| formula | space group | functional | softest optical mode frequency at q = 0 (negative if unstable) [cm⁻¹] |
|---|---|---|---|
| Sc2HfInC | P4/mmm | DFT (r2SCAN) | 124.5 |
| AlVO4 (aluminum orthovanadate) | P2/c | PET-OMat-S (machine-learned potential) | 157.8 |